DFT results

SOCl2·H2O (P21, #4) by r²SCAN+D4 -> density 1.86 g/cc, formation energy ΔEcp relative to the most competing phases 54 meV atom⁻¹
Gd3Pd2Au7 (P4/mmm, #123) by DFT-r2SCAN -> density 14.39 g/cc, cohesive energy 4.28 eV atom⁻¹, total density of states (TDOS) at EF 0.451 per eV per atom
Cs2MgSnS4 (C2) by r²SCAN+rVV10 -> density 3.41 g/cc, formation energy ΔEcp relative to the most competing phases 31 meV atom⁻¹, cohesive energy 3.66 eV atom⁻¹
selenium dioxide (SeO2) (Cmce, #64) by r²SCAN+rVV10 -> density 3.77 g/cc, formation energy ΔEcp relative to the most competing phases 34 meV atom⁻¹, cohesive energy 3.52 eV atom⁻¹; vs experiment: SeO2 (downeyite, P42/mbc): density = 4.161 g/cm³ (X-ray)
sodium metaborate (NaBO2) (Fd-3m, #227) by DFT-PBE -> density 2.79 g/cc, formation energy ΔEcp relative to the most competing phases 295 meV atom⁻¹, cohesive energy 5.36 eV atom⁻¹; vs experiment: NaBO2 (hexagonal, R-3c): density = 2.464 g/cm³
ZrCl4 (P2/c) by DFT-PBE -> density 2.16 g/cc, formation energy ΔEcp relative to the most competing phases -415 meV atom⁻¹, cohesive energy 4.25 eV atom⁻¹; vs experiment: ZrCl4 (monoclinic, P2/c): density = 2.8 g/cm³
YbBi2O4Br (P4/mmm, #123) by DFT-r2SCAN -> density 8.89 g/cc, formation energy ΔEcp relative to the most competing phases -62 meV atom⁻¹, cohesive energy 4.45 eV atom⁻¹
Li3Ni2Nb3O12 (R3) by DFT-r2SCAN -> density 5.03 g/cc, formation energy ΔEcp relative to the most competing phases 94 meV atom⁻¹, cohesive energy 5.65 eV atom⁻¹
scandium monogermanide (ScGe) (Cmcm, #63) by DFT-r2SCAN -> density 5.12 g/cc, formation energy ΔEcp relative to the most competing phases -41 meV atom⁻¹, cohesive energy 4.85 eV atom⁻¹, total density of states (TDOS) at EF 0.47 per eV per atom
Ti2TcRu (Fm-3m) by DFT-r2SCAN -> density 8.40 g/cc, formation energy ΔEcp relative to the most competing phases -16 meV atom⁻¹, cohesive energy 6.18 eV atom⁻¹, total density of states (TDOS) at EF 0.66 per eV per atom
Cs2Rh3Tl2Pb5 (P-62m, #189) by DFT-r2SCAN -> density 9.53 g/cc, formation energy ΔEcp relative to the most competing phases 29 meV atom⁻¹, cohesive energy 3.17 eV atom⁻¹, total density of states (TDOS) at EF 0.34 per eV per atom
ZrCo4Si2 (P42/mnm) by DFT-r2SCAN -> density 7.19 g/cc, formation energy ΔEcp relative to the most competing phases 53 meV atom⁻¹, cohesive energy 5.33 eV atom⁻¹, total density of states (TDOS) at EF 0.71 per eV per atom
β-NaFeO2-type zinc germanium nitride by DFT-r2SCAN -> density 6.07 g/cc, formation energy ΔEcp relative to the most competing phases -229 meV atom⁻¹, cohesive energy 4.07 eV atom⁻¹
Ni3SiAs5 (Pmn21) by DFT-r2SCAN -> density 6.73 g/cc, formation energy ΔEcp relative to the most competing phases 49 meV atom⁻¹, cohesive energy 3.91 eV atom⁻¹, total density of states (TDOS) at EF 0.25 per eV per atom
KRu2Ge2 (I4/mmm, #139) by DFT-r2SCAN -> density 6.35 g/cc, formation energy ΔEcp relative to the most competing phases 97 meV atom⁻¹, cohesive energy 4.37 eV atom⁻¹, total density of states (TDOS) at EF 0.61 per eV per atom
europium orthosilicate (Eu2SiO4) (P21/m, #11) by r²SCAN+rVV10 -> density 6.58 g/cc, formation energy ΔEcp relative to the most competing phases 78 meV atom⁻¹, cohesive energy 6.22 eV atom⁻¹; vs experiment: Eu2SiO4 (monoclinic, P21/c): density = 6.67 g/cm³ (single crystal, 293 K)